Crystal, Space group, Case, Method, Directionally averaged hole effective mass (harmonic mean) [mₑ], Strain energy [meV per atom], Mean biaxial stress (tension positive) [GPa]
In2GaAlS6, Cm, "(010) biaxial strain, ε = +3%", PBEsol, 0.706, 7.944, 2.021